Calculated properties

Task: estimate the r2SCAN+rVV10 result for bis(ethylcyclopentadienyl)ruthenium adsorbed on a full inhibitor layer of chlorotrimethylsilane (bound by SiMe3Cl → SiC3H8Cl* + ½ H2; 1.9 per nm²), less one molecule per cell, on bare Ru(0001) (1.57 nm² cell) (remark: the inhibitors move aside, over an unknown barrier; the reference layer relaxed to a lower form).
Answer: nearest-neighbor distance from the molecule's C to surface Ru 2.17 Å, closest Ru···Ru contact between the adsorbed molecule and the surface 2.51 Å, precursor Ru height above the top non-hydrogen atom of the undisturbed layer -1.2 Å and Bader net charge of the adsorbate -0.48 e